[GGA-PBEsol] potassium hexafluorobismuthate in R-3: electron effective mass m* = 1.10 m0